DFT results

According to PBE, RhTiTe (F$\bar{4}$3m, No. 216) has a maximum local moment m$_{max}$ of 0.77 μB, a magnetic polarization J of 0.19 T, an abs(P(E$_F$)) of 90 % and a FM stabilisation energy against the most favourable competing order of 62 meV per magnetic atom.
At the r2SCAN level, Ti$_3$Fe$_2$Sb$_2$ (R3m, No. 160) shows a maximum local moment m$_{max}$ of 1.36 μB, a magnetic polarization J of 0.21 T and an abs(P(E$_F$)) of 100 %.
According to PBE, manganese tetrafluoride (MnF$_4$) (I4$_1$md, No. 109) has a maximum local moment m$_{max}$ of 2.25 μB, a magnetic polarization J of 0.57 T and a FM stabilisation energy against the most favourable competing order of 1 meV per magnetic atom.
At the r2SCAN level, Cu3TiO4 (C2/m) shows a maximum local moment m$_{max}$ of 0.62 μB, a magnetic polarization J of 0.00 T and a FM stabilisation energy against the most favourable competing order of -5 meV per magnetic atom.
At the r2SCAN level, MnCoB (P-62m) shows a maximum local moment m$_{max}$ of 2.99 μB, a magnetic polarization J of 1.69 T, an abs(P(E$_F$)) of 38 % and a FM stabilisation energy against the most favourable competing order of 126.8 meV per magnetic atom.
At the r2SCAN level, FePd$_2$Au (I4/mmm, No. 139) shows a maximum local moment m$_{max}$ of 3.52 μB, a magnetic polarization J of 0.77 T, an abs(P(E$_F$)) of 37 % and a FM stabilisation energy against the most favourable competing order of 103 meV per magnetic atom.
According to r2SCAN, PbCoF$_8$ (R$\bar{3}$, No. 148) has a maximum local moment m$_{max}$ of 0.80 μB, a magnetic polarization J of 0.00 T and a FM stabilisation energy against the most favourable competing order of 0.0 meV per magnetic atom.
At the r2SCAN+U level, MnNbO4 (P-1) shows a maximum local moment m$_{max}$ of 3.33 μB, a magnetic polarization J of 0.00 T and a FM stabilisation energy against the most favourable competing order of -17 meV per magnetic atom.
At the r2SCAN+U level, HgAl$_2$CrF$_8$ (Cmmm, No. 65) shows a maximum local moment m$_{max}$ of 2.92 μB, a magnetic polarization J of 0.00 T and a FM stabilisation energy against the most favourable competing order of -154 meV per magnetic atom.
At the r2SCAN level, Li2CuF4 (Cmce) shows a maximum local moment m$_{max}$ of 0.73 μB, a magnetic polarization J of 0.00 T and a FM stabilisation energy against the most favourable competing order of -71 meV per magnetic atom.
According to r2SCAN, Co5Mo7N12 (R-3) (remark: the magnetic order is undecided) has a maximum local moment m$_{max}$ of 2.28 μB, a magnetic polarization J of 0.15 T, an abs(P(E$_F$)) of 30 % and a FM stabilisation energy against the most favourable competing order of -19.1 meV per magnetic atom.
According to r2SCAN+U+rVV10, CoO(OH)$_2$ (P2$_1$2$_1$2$_1$, No. 19) has a maximum local moment m$_{max}$ of 0.63 μB, a magnetic polarization J of 0.00 T and a FM stabilisation energy against the most favourable competing order of -37 meV per magnetic atom.
According to r2SCAN, YZrFe$_8$B$_2$ (P6/mmm, No. 191) has a maximum local moment m$_{max}$ of 2.77 μB, a magnetic polarization J of 1.25 T, an abs(P(E$_F$)) of 12 % and a FM stabilisation energy against the most favourable competing order of 11 meV per magnetic atom.
According to r2SCAN+rVV10, Ag2Cu2O3 (I41/amd) has a maximum local moment m$_{max}$ of 0.58 μB, a magnetic polarization J of 0.00 T and a FM stabilisation energy against the most favourable competing order of -44 meV per magnetic atom.
According to r2SCAN, U$_2$MoB$_6$ (Pbam, No. 55) has a maximum local moment m$_{max}$ of 1.53 μB, a magnetic polarization J of 0.00 T, an abs(P(E$_F$)) of 0.0 % and a FM stabilisation energy against the most favourable competing order of -55 meV per magnetic atom.
At the r2SCAN level, MnFeGe$_4$ (P4/nbm, No. 125) shows a maximum local moment m$_{max}$ of 3.19 μB, a magnetic polarization J of 0.53 T, an abs(P(E$_F$)) of 5 % and a FM stabilisation energy against the most favourable competing order of 50 meV per magnetic atom.